optB88-vdW gives Ba₂AuP [R3m, rhombohedral] (remark: doubtful) a hole effective mass (harmonic mean over directions) of 3.186 m_0.

PBEsol predicts that GaNbF6 [Fm-3m] has a hole effective mass (harmonic mean over directions) of 0.901 m_0, an isotropic shear modulus μ (Hill approximation) of 3.73 GPa, a Hill Young's modulus E_H of 10.50 GPa, an elastic stiffness coefficient c11 of 38.12 GPa and an elastic stiffness coefficient c12 of 8.92 GPa.

MS-B86bl predicts that Na2LaSbTe4 [P2/m] has a hole effective mass (harmonic mean over directions) of 0.360 m_0.

BEEF-vdW gives AgScS₂ [P4̄m2, tetragonal] a hole effective mass (harmonic mean over directions) of 1.150 m_0, an isotropic shear modulus μ (Hill approximation) of 9.95 GPa, a Hill Young's modulus E_H of 28.01 GPa, an elastic stiffness coefficient c11 of 75.36 GPa and an elastic stiffness coefficient c12 of 38.68 GPa.

r2SCAN gives MgGeS₂ [R3̄m, rhombohedral] a hole effective mass (harmonic mean over directions) of 0.552 m_0.

r2SCAN gives Ba₃SrBi₂O [Immm, orthorhombic] a hole effective mass (harmonic mean over directions) of 0.238 m_0 and a highest zone-center phonon frequency of the computed cell of 246.3 cm^-1.

SOGGA predicts that AlNbO₄ [F4̄3m, cubic] (remark: doubtful) has a hole effective mass (harmonic mean over directions) of 2.321 m_0.

PBEsol predicts that KTlPb₂Br₆ [R3, rhombohedral] has a hole effective mass (harmonic mean over directions) of 0.406 m_0, an isotropic shear modulus μ (Hill approximation) of 4.86 GPa, a Hill Young's modulus E_H of 13.50 GPa, an elastic stiffness coefficient c11 of 29.44 GPa and an elastic stiffness coefficient c12 of 20.42 GPa.

rev-vdW-DF2 gives Al3GaTeSe2S [Pm] a hole effective mass (harmonic mean over directions) of 0.452 m_0.

LDA (VWN) predicts that LiZrRuBi [F4̄3m, cubic] has a hole effective mass (harmonic mean over directions) of 0.642 m_0.

vdW-DF2 gives Sc₂SeS₂ [Pm, monoclinic] a hole effective mass (harmonic mean over directions) of 0.438 m_0 and a ΔE_mix vs. P21/m Sc₂Se₃ and P21/m Sc₂S₃ of 6.976 meV per atom.

rev-vdW-DF2 gives Li₂PbCl₄ [C2/m, monoclinic] a hole effective mass (harmonic mean over directions) of 1.152 m_0.

mBEEF gives Li₂YO₆I [R3̄, rhombohedral] (remark: doubtful) a hole effective mass (harmonic mean over directions) of 3.005 m_0.

r2SCAN predicts that Li2Ga2Se3Te [C2] has a hole effective mass (harmonic mean over directions) of 0.465 m_0.

LDA predicts that KBrF₂ [P6₃/mmc, hexagonal] has a hole effective mass (harmonic mean over directions) of 1.719 m_0, an elastic stiffness coefficient c11 of 32.52 GPa, an elastic stiffness coefficient c12 of 19.79 GPa, an elastic stiffness coefficient c13 of 23.61 GPa and an elastic stiffness coefficient c33 of 39.77 GPa.

AK13 gives Cd₃Zn₄Se₇ [R3m, rhombohedral] a hole effective mass (harmonic mean over directions) of 0.563 m_0.

AK13 predicts that Cs₂HgSnS₄ [C2, monoclinic] (remark: doubtful) has a hole effective mass (harmonic mean over directions) of 5.416 m_0.

vdW-DF3-opt2 predicts that CsGaTe2 [P-1] has a hole effective mass (harmonic mean over directions) of 0.619 m_0 and a total-energy difference E − E_C2/c of 1.87 meV per atom.

r2SCAN gives Ge3Si5C8 [P3m1] a hole effective mass (harmonic mean over directions) of 0.564 m_0.

rVV10 gives Sc₃Br₂ClI₆ [Cm, monoclinic] (remark: doubtful) a hole effective mass (harmonic mean over directions) of 1.891 m_0.

PBEsol gives LiAu₂BiCl₆ [R3̄, rhombohedral] (remark: doubtful) a hole effective mass (harmonic mean over directions) of 1.647 m_0.

TASK predicts that CsPN₂ [Fd3̄m, cubic] (remark: doubtful) has a hole effective mass (harmonic mean over directions) of 0.688 m_0.

r2SCAN predicts that Y₃GaO₆ [R3, rhombohedral] (remark: doubtful) has a hole effective mass (harmonic mean over directions) of 2.776 m_0.

r²SCAN+D3(BJ) predicts that GaSbO₄ [P2/c, monoclinic] (remark: doubtful) has a hole effective mass (harmonic mean over directions) of 4.826 m_0.